Calculated properties

We ran MS1 on Pd3Fe2Mn [P4/mmm] (remark: not the ground state) and found that its magnetic moment is 1.9 μB/atom.